compound & space group & case & method & average volume per atom [Å^3/atom] \\
\hline
NaIn2GaI4 & P2/m & +0.75% uniaxial strain along [001] & DFT-PBEsol & 36 \\
ordered Li₀.₂₅Na₀.₇₅I & I4̄2m, No. 121 & - & PET-MAD-S 1.6 (machine-learned potential) & 41 \\